Computed values

MoP [P-6m2], free-standing 1.12 nm thick (10-10) film, 8 atomic layers, unlike faces with the top one P-terminated, with 9.7 O atoms/nm² adsorbed in an ordered layer on the top face by RPBE on rescaled r2SCAN geometries (remark: not checked against measurements) => [E(slab + n O) − E(slab) − (n/2) E(O2)]/n without ZPE -1.69 eV
scandium trialuminide [Pm-3m, cubic], freestanding (110) thin film (t = 1.3 nm), 9 atomic layers thick, Al-terminated top and bottom, top side covered with 4.2 ordered O adatoms per nm² by RPBE on rescaled r2SCAN geometries (remark: not checked against measurements) => [E(slab + n O) − E(slab) − (n/2) E(O2)]/n without ZPE -3.84 eV